First-principles data

formula & symmetry & theory & E$_{coh}$ (DMC) [eV per atom] \\
\hline
K$_{3}$B$_{6}$O$_{10}$Br & R3m, no. 160 & diffusion Monte Carlo on cohesion (with LDA's fixed nodes) & 5.98 \\
BaCa2N2 & P-3m1 & diffusion Monte Carlo on cohesion (with LDA's fixed nodes) & 3.77 \\